Calculations on Mo5W6Nb (Immm, #71) with r2SCAN (remark: metallic, and in good metals electrons carry most of the heat) yield a B/G ratio of 2.07, a longitudinal sound velocity v_L of 5.70 km/s, a v_t of 3.09 km/s, an average sound speed v_avg of 3.45 km/s, a T_Debye of 408 K and a κ_min of 1.0 W/(m K). Calculations on Sr2Te2S5 (P-1, #2) with r²SCAN+rVV10 yield a B/G ratio of 2.47, a longitudinal sound velocity v_L of 3.55 km/s, a v_t of 1.82 km/s, an average sound speed v_avg of 2.04 km/s, a T_Debye of 201 K and a κ_min of 0.44 W/(m K).